RPA@r2SCAN run on Sc4PN3 in Pm-3m finished: formation energy from the elements = -1.6 eV/atom
DFT-PBEsol run on Cd₂HgSSe₂ in #119, (100)-oriented surface, film thickness 6.4 Å finished: IP = 5.5 eV
BEEF-vdW run on Mg₂Sc₃Pd₄ in #164, (0001)-oriented surface, film thickness 8.7 Å (remark: doubtful: it includes the strain energy of another functional's geometry) finished: E_surf = 1.0 J m⁻²
DFT-r2SCAN run on Ca₆PtO₈ in #225, neutral interstitial Li (Liᵢ), supercell of 30 atoms finished: reflectance R at λ = 589 nm = 19.30 %, real part of the complex refractive index at 589 nm = 2.457, optical extinction coefficient at a wavelength of 589 nm = 0.476, real part of the complex refractive index at 193 nm = 1.599, optical extinction coefficient at a wavelength of 193 nm = 0.792